IrLaO$_{6}$Sb (No. 149) by MACE-MPA-0 (machine-learned potential) => mean atomic volume 14.2 Å³/atom
Zn3Hg5S8 (Pm) by HSE06 => mean atomic volume 23.6 Å³/atom